Simulation summary

* HfV6Ge6 (P6/mmm), (10-11) surface, 7.8 Å film: r2SCAN meta-GGA surface formation energy 1.97 J m⁻²
* PtPd3 (P-6m2), (11-20) surface, 6.8 Å film: r2SCAN meta-GGA surface formation energy 1.82 J m⁻²
* Rb2LiAlF6 (P-3m1), (11-20) surface, 8.8 Å film: r2SCAN+SOC (remark: doubtful: it includes the strain energy of another functional's geometry) surface formation energy 0.34 J m⁻²
* rhombohedral AlGa$_2$InO$_6$(11$\bar{2}$0) surface (R$\bar{3}$, no. 148), t$_{film}$ = 5.2 Å: DFT-LDA (remark: doubtful: it includes the strain energy of another functional's geometry) surface formation energy 1.71 J m⁻²
* Ti4Ni2P3 (Amm2), (010) surface, 10.7 Å film: DFT (PBEsol) surface formation energy 2.42 J m⁻²
* Rb2TeAt6 (I4/m), (101) surface, 13.5 Å film: r2SCAN meta-GGA surface formation energy 0.07 J m⁻²
* cubic CoMn$_3$Si(001) surface (P2$_1$3, no. 198), t$_{film}$ = 9.0 Å: DFT (PBEsol) (remark: doubtful: the cells may be in different spin or electronic states, so their differences needn't come from the stated change) surface formation energy 2.74 J m⁻²
* orthorhombic CdTe (cadmium(II) telluride) (Pbca, no. 61), (110) surface plane, t$_{film}$ = 9.0 Å: DFT (PBEsol) surface formation energy 0.31 J m⁻²
* vacancy-ordered double perovskite rubidium hexachlorohafnate(111) surface, t$_{film}$ = 5.8 Å: PET-OMAD-S (machine-learned potential) surface formation energy 0.05 J m⁻²
* tetragonal ZnCrZr$_2$(110) surface (P4/mmm, no. 123), t$_{film}$ = 11.5 Å: DFT (PBEsol) surface formation energy 1.88 J m⁻²
* orthorhombic CuAu$_5$(010) surface (Amm2, no. 38), t$_{film}$ = 8.5 Å: r2SCAN meta-GGA surface formation energy 1.07 J m⁻²
* LaScNiS3 (P21/m), (010) surface, 3.7 Å film: r2SCAN meta-GGA surface formation energy 0.78 J m⁻²
* CoPt2Ni2 (R3m), (11-20) surface, 7.9 Å film: DFT (PBEsol) surface formation energy 2.31 J m⁻²
* PtSn4-type Sn$_4$Ir(010) surface, t$_{film}$ = 23.0 Å: r2SCAN+SOC (remark: doubtful: it includes the strain energy of another functional's geometry) surface formation energy 0.66 J m⁻²
* tetragonal ZrS (zirconium monosulfide) (P4/nmm, no. 129), (100) surface plane, t$_{film}$ = 8.9 Å: HSE06 hybrid DFT (remark: doubtful: it includes the strain energy of another functional's geometry) surface formation energy 1.28 J m⁻²
* orthorhombic Na$_2$K$_3$I$_5$(100) surface (Immm, no. 71), t$_{film}$ = 9.5 Å: r2SCAN+SOC (remark: doubtful: it includes the strain energy of another functional's geometry) surface formation energy 0.21 J m⁻²